compound; space group; system; functional; remark; result
a-InGaZnO4 (cooling rate 3 K/ps); -; "In atom (bonded to 6 O; 3.59 Å from the defect) at an O vacancy (charge +2; the missing O was bonded to 1 In, 1 Ga and 1 Zn; nearest metals Zn at 2.2 Å, Ga at 2.5 Å, In at 2.7 Å, Ga at 3.2 Å and In at 3.4 Å)"; HSE06 on r²SCAN geometries; "such values missed their lab check, which had only other elements; a learned potential made the glass"; C_Q (e²qQ/h) of ¹¹⁵In 174 MHz
(001) silicon with a Si4O5N2 overlayer; -; Si dangling bond (backed by three Si, a model of the Pb1 centre) near the interface, 1.0 Å into the Si from interface 2, total charge +1, reaction: Si-H + H in a bond of the channel → bare Si + H2; r²SCAN + harmonic transition-state theory; "one path at one site in one model; the H2 is bound to the site; the reactants have a lower arrangement; only H's modes are counted; no tunnelling; the same calculation in HSE06 missed its lab check"; "forward H/D kinetic isotope effect at 125 °C 2.2; forward H/D kinetic isotope effect at 400 °C 1.8"
polar orthorhombic (Pca21) HfO2 with Dy on 18.8% of the cation sites and compensating vacancies on 4.69% of the O sites; -; stress-free, one quasi-random Hf26Dy6O61 cell; r²SCAN+rVV10; "not checked against measurements; the polar phase is strongly distorted"; "unit-cell parameter a 5.213 Å; b 5.100 Å; c-axis lattice parameter 5.124 Å"
α-cristobalite SiO2(101) with 4.9 single silanols per nm²; -; "reaction O-WF5* + ZnEt2 → O-WEtF4* + ZnEtF (ligand swap with a co-reactant; following O-H* + WF6 → O-WF5* + HF; the grafted W is bonded to one O of the surface), 1.63 nm² cell"; transition-state theory on rev-vdW-DF2//r²SCAN+rVV10; "not checked against measurements; a higher saddle may lie on the way; the products lie above the transition state"; "log₁₀ of the first-order rate constant for reaction from the adsorbed state, in s⁻¹, at 100 °C 3.1; log₁₀ of the first-order rate constant for reaction from the adsorbed state, in s⁻¹, at 200 °C 4.9; log₁₀ of the first-order rate constant for reaction from the adsorbed state, in s⁻¹, at 300 °C 6.0; log₁₀ of the first-order rate constant for reaction from the adsorbed state, in s⁻¹, at 400 °C 6.9"
Ru; P63/mmc; B migration by the interstitial mechanism, in the fastest direction, along [001], under 1 bar each of B2H6 and H2, as if the solution stayed dilute and no compound formed; r²SCAN + harmonic transition-state theory; this method missed its lab check on diffusivities; log10 permeability in atoms/(m·s) at 100 °C -8.1
wurtzite BeO; -; vacancy on the O sublattice, neutral, 1e20 defects/cm³, averaged over directions; r²SCAN + T-matrix and Boltzmann transport; "this method missed its lab check; a lower structure may have been missed; this charge state may not be the stable one"; "lattice thermal conductivity (T = 300 K, boundary mean free path Λb = 20 nm) 47.3 W/mK; lattice thermal conductivity (T = 300 K, boundary mean free path Λb = 100 nm) 109 W/mK; lattice thermal conductivity (T = 300 K, boundary mean free path Λb = 1000 nm) 182 W/mK"
gas-phase dissociative electron attachment e⁻ + GeCl3(acac) → GeCl2(acac)⁻ (rearranged) + Cl; -; acac: acetylacetonato; PBE0-D3(BJ)//ωB97X-D3(BJ); not checked against measurements; thermochemical reaction threshold ΔE(0 K) 0.15 eV
wurtzite GaN; -; boron on the gallium site, in its lowest form at each charge; r2SCAN; not checked against measurements; "P_min (q = +1, EF at VBM), lowest principal value of the elastic dipole tensor Pij (P > 0 for expansion) -10.6 eV; middle eigenvalue of the elastic dipole tensor, charge state +1, EF at the valence band maximum (positive for lattice expansion) -10.6 eV; highest principal component of the elastic dipole tensor, P_max (charge state +1, Fermi level at the valence band maximum, positive for expansion of the host) -2.6 eV"